Calculated properties

monoclinic Ag3PdNi [P2/m, #10] by SevenNet-0 (machine-learned potential) => transverse wave speed cT in a polycrystalline solid 1.692 km s⁻¹, elastic Debye temperature θD 226.4 K
tetragonal TiSi4C5 [I-4, #82] by DFT-PBEsol => effective mass of electrons 0.93 mₑ
rhombohedral KNaPb2Br6 [R3, #146] by DFT-PBEsol => average ε∞ 4.253, orientationally averaged refractive index in the long-wavelength limit 2.062, signed birefringence (nε − nω) 0.016
hexagonal ZrPdP [P-62m, #189] by optB86b-vdW => near-Fermi-level density of states (DOS, window half-width ≈ 0.2 eV) 0.675 states/eV per atom
monoclinic ordered Zn0.5Cd0.5Sb2 [Pc, #7] by PET-OMat-S (machine-learned potential) => bulk modulus K 33 GPa
tetragonal MoIr3Al2 [P4/mmm, #123] by PBEsol+DMFT => maximum long-time d-shell magnetic moment in the paramagnetic phase 0.158 Bohr magnetons, instantaneous d-shell moment (maximum over sites) 1.776 Bohr magnetons, quasiparticle mass enhancement 1.080
CoWF6 [R-3], on the lattice of MnWF6 by DFT-PBEsol => magnetic moment per atom 0.12 μB/atom
ZrO2 [P42/nmc], at 15 GPa by hybrid DFT (HSE06) => computed band gap 5.70 eV; vs expt.: ZrO2 (tetragonal, P42/nmc) at ambient pressure: band gap = 5.8 eV
trigonal HfTi2GeC4 [P3m1, #156], at the lattice parameters of HfTi2SiC4 by DFT (LDA) => computed band gap 0.69 eV
YCu2GeSi [I4mm] by AM05 => ΔHf -0.60 eV atom⁻¹
CaMgIn [P4/nmm], at 4 GPa by MS-PBEl => near-Fermi-level density of states (DOS, window half-width ≈ 0.2 eV) 0.393 states/eV per atom
orthorhombic Ru2GeSb [Pmc2_1, #26] by DFT-PBEsol => near-Fermi-level density of states (DOS, window half-width ≈ 0.2 eV) 0.394 states/eV per atom, polycrystalline shear modulus in the Voigt-Reuss-Hill approximation 81.51 GPa, VRH Young's modulus 211.3 GPa, VRH Poisson's ratio 0.296, longitudinal acoustic velocity (polycrystalline average) 5.281 km s⁻¹, transverse wave speed cT in a polycrystalline solid 2.840 km s⁻¹
TiNiSi [P-62m] by MACE-MPA-0 (machine-learned potential) => lowest optical phonon frequency at Γ (imaginary shown as negative) 131.0 cm⁻¹
rhombohedral AgAuSn [R-3m, #166] by DFT (LDA) (remark: doubtful: it includes the strain energy of another functional's geometry) => ΔE (vs. F-43m phase) 10.42 meV per atom
tetragonal lithium aluminum chloride [I-4, #82] by MS2 (remark: doubtful: it includes the strain energy of another functional's geometry) => ΔHf -1.79 eV atom⁻¹
rhombohedral NiPtH6 [R-3, #148] by DFT (r2SCAN) => ρ 7.198 g/cm³, avg. NN distance rNN 1.608 Å, a 4.338 Å, lattice parameter c 11.04 Å, average nearest-neighbor distance at the 6-coordinate Ni site 1.599 Å